formula, symmetry, case, method, remark, (0/-) CTL above the VBM [eV], pressure coefficient of ε(0/-1) − E_V [meV/GPa], d[E_C − ε(0/-1)]/dP [meV/GPa]
Si2N2O, Cmc21, "C on N's site next to a vacancy of O, in its lowest form at each charge", r²SCAN, not checked against measurements, 2.06, 21, 46